DFT results

| Formula | Case | Method | Remark | Result |
|---|---|---|---|---|
| 2H-MoTe<sub>2</sub> (P63/mmc) doped on the Te site to N/(N + Te) = 6.25% (1.6×10²¹ cm⁻³) | ordered uncharged dopants in a bulk layered crystal, r2SCAN+rVV10-optimized lattice of the undoped material, spin-orbit effects ignored | LAK on r2SCAN+rVV10 geometries | not checked against measurements | energy of the K conduction-band valley above the conduction-band minimum (undoped host) 0.172 eV; depth of the valence valley at K below the valence band edge in the undoped host 0.025 eV |
| 2H-phase MoS<sub>2</sub> (P63/mmc) with 1% Cl-for-S substitution (dopant concentration 3.7×10²⁰ cm⁻³) | bulk van der Waals crystal, ordered neutral dopants, lattice fixed at undoped-host r2SCAN+rVV10 values, m (Cs) site, without spin-orbit coupling | r2SCAN on r2SCAN+rVV10 geometries | not checked against measurements; another form is close in energy, and other methods may prefer it | energy of the K conduction-band valley above the conduction-band minimum (undoped host) 0.064 eV; change on doping in the energy of the conduction valley at K relative to the band edge 0.001 eV |
| 2H-MoTe<sub>2</sub> (P63/mmc) substitutionally doped with vanadium to 5.4×10²⁰ cm⁻³ (4.17% of the molybdenum sites) | ordered uncharged dopants in a bulk layered crystal, r2SCAN+rVV10-optimized lattice of the undoped material, spin-orbit effects ignored | TASK on r2SCAN+rVV10 geometries | not checked against measurements | energy of the K conduction-band valley above the conduction-band minimum (undoped host) 0.027 eV; change on doping in the energy of the conduction valley at K relative to the band edge -0.004 eV; depth of the valence valley at K below the valence band edge in the undoped host 0.038 eV; change upon doping in how far the K valence valley lies below the VBM -0.028 eV |